First-principles data

* AlZn (space group P-6m2): DFT (PBE) calculated band gap 0.0 eV